Computed values

[HSE06] HfZrO4 [P-1], Rh on Zr's site, an ordered alloy (remark: this charge state isn't settled): distance from the Rh atom to its nearest neighbour, O (charge -5) = 1.96 Å, displacement of the Rh atom from the lattice site (charge -5) = 1.32 Å